Simulation summary

Task: estimate the DFT-HSE06 result for interstitial Ti in 4H-SiC (4H polytype, charge +1, spin 3/2, about C3v symmetry, nucleus: C with 4 Si at 1.86 to 1.89 Å, 3.94 Å from the atom with the most spin, mean of 3 alike).
Answer: isotropic HFCC for ¹³C 4.65 MHz, anisotropic ¹³C HFC A$_{aniso}$ (A∥ = A$_{iso}$ + 2A_aniso) 0.31 MHz, ∫(ρ↑ − ρ↓) dV over the atom's Voronoi cell 0.008 electrons, spin-up minus spin-down s occupation in the atom's PAW sphere 0.002 electrons and spin-up minus spin-down p occupation in the atom's PAW sphere 0.002 electrons